Simulation summary

ZrSiO4 (space group I41/amd), F on O's site next to a vacancy of O, charge +1
functional: r2SCAN meta-GGA
remark: such values missed their lab check
initial-state O 1s core-level binding energy shift relative to the pristine crystal for an atom 3.6 Å from the defect center: 0.51 eV
initial-state O 1s core-level binding energy shift relative to the pristine crystal for an atom 3.7 Å from the defect center: 0.30 eV
initial-state O 1s core-level binding energy shift relative to the pristine crystal for an atom 3.8 Å from the defect center: 0.37 eV
initial-state O 1s core-level binding energy shift relative to the pristine crystal for an atom 4.5 Å from the defect center: 0.37 eV
initial-state O 1s core-level binding energy shift relative to the pristine crystal for an atom 5.0 Å from the defect center: 0.48 eV

hexagonal La2O3 (space group P-3m1), Hf on La's site next to interstitial O, charge +1, on the O site with 6 La at 2.73 Å
functional: r2SCAN meta-GGA
remark: such values missed their lab check
initial-state O 1s core-level binding energy shift relative to the pristine crystal for an atom 1.1 Å from the defect center: 2.59 eV
initial-state O 1s core-level binding energy shift relative to the pristine crystal for an atom 2.0 Å from the defect center: 0.34 eV
initial-state O 1s core-level binding energy shift relative to the pristine crystal for an atom 2.2 Å from the defect center: 0.32 eV
initial-state O 1s core-level binding energy shift relative to the pristine crystal for an atom 2.3 Å from the defect center: 0.22 eV
initial-state O 1s core-level binding energy shift relative to the pristine crystal for an atom 2.4 Å from the defect center: 2.58 eV
initial-state O 1s core-level binding energy shift relative to the pristine crystal for an atom 2.9 Å from the defect center: 0.40 eV

HfZrO4 (hafnium zirconium oxide) (space group Pc, no. 7), Sc-Y pair (Sc_Hf–Y_Zr), polar orthorhombic phase, alternating Hf/Zr (001) layers, charge state 0
functional: r2SCAN meta-GGA
remark: such values missed their lab check
initial-state O 1s core-level binding energy shift relative to the pristine crystal for an atom 1.1 Å from the defect center: -0.46 eV
initial-state O 1s core-level binding energy shift relative to the pristine crystal for an atom 1.7 Å from the defect center: 2.76 eV
initial-state O 1s core-level binding energy shift relative to the pristine crystal for an atom 1.8 Å from the defect center: 2.68 eV
initial-state O 1s core-level binding energy shift relative to the pristine crystal for an atom 2.7 Å from the defect center: -0.11 eV
initial-state O 1s core-level binding-energy shift relative to the perfect crystal (single atom 2.8 Å from the defect center, lower value of the 2 inequivalent sites at that distance): -0.32 eV
initial-state O 1s core-level binding energy shift relative to the pristine crystal for an atom 2.8 Å from the defect center (higher value of 2 inequivalent site types at that distance): -0.17 eV

α-SnO (space group P4/nmm, no. 129), Y incorporated on the Sn sublattice (Y_Sn), charge state +1
functional: r2SCAN meta-GGA
remark: such values missed their lab check
initial-state O 1s core-level shift (CLS) in binding energy vs. pristine bulk, mean over 4 atoms 2.2 Å from the defect centre: 0.06 eV

m-ZrO2, Tc incorporated on the Zr sublattice (Tc_Zr), charge state +3
functional: r2SCAN meta-GGA
remark: such values missed their lab check
initial-state O 1s core-level binding energy shift relative to the pristine crystal for an atom 2.3 Å from the defect center: 0.59 eV
initial-state O 1s core-level binding energy shift relative to the pristine crystal for an atom 3.7 Å from the defect center: 0.49 eV
initial-state O 1s core-level binding energy shift relative to the pristine crystal for an atom 4.4 Å from the defect center: 0.71 eV

HfSiO4 (space group I41/amd), Ti on Hf's site next to Y on Hf's site, charge -1
functional: r2SCAN meta-GGA
remark: such values missed their lab check
average initial-state O 1s core-level shift (CLS, binding-energy scale) from pristine bulk for 2 atoms in the shell 3.4 Å from the defect center, lower in value of the shell's 2 environments: -0.60 eV
mean O 1s BE shift vs. defect-free bulk in the initial-state approximation (2 atoms 3.4 Å from the defect centre, higher-valued of 2 groups at this distance): -0.28 eV
initial-state O 1s core-level binding energy shift relative to the pristine crystal for an atom 3.8 Å from the defect center: -0.21 eV
initial-state O 1s core-level binding energy shift relative to the pristine crystal for an atom 4.0 Å from the defect center: -0.73 eV

monoclinic HfO2 (space group P21/c, no. 14), Lu-Cu pair (Lu_Hf–Cu_i), charge state +2
functional: r2SCAN meta-GGA
remark: such values missed their lab check
initial-state O 1s core-level binding-energy shift relative to the perfect crystal (single atom 1.4 Å from the defect center, lower value of the 2 inequivalent sites at that distance): 1.55 eV
initial-state O 1s core-level binding energy shift relative to the pristine crystal for an atom 1.4 Å from the defect center (higher value of 2 inequivalent site types at that distance): 1.65 eV
initial-state O 1s core-level binding energy shift relative to the pristine crystal for an atom 2.3 Å from the defect center: 0.25 eV
initial-state O 1s core-level binding energy shift relative to the pristine crystal for an atom 2.6 Å from the defect center: 0.09 eV
initial-state O 1s core-level binding energy shift relative to the pristine crystal for an atom 2.8 Å from the defect center: 0.25 eV
initial-state O 1s core-level binding energy shift relative to the pristine crystal for an atom 3.0 Å from the defect center: 0.50 eV

α-Al2O3 (space group R-3c, no. 167), Y-vacancy pair (Y_Al–Va_O), charge state +2
functional: r2SCAN meta-GGA
remark: such values missed their lab check
initial-state O 1s core-level binding energy shift relative to the pristine crystal for an atom 3.8 Å from the defect center: 1.36 eV
initial-state O 1s core-level binding energy shift relative to the pristine crystal for an atom 3.9 Å from the defect center: 1.19 eV
initial-state O 1s core-level binding energy shift relative to the pristine crystal for an atom 5.1 Å from the defect center: 1.01 eV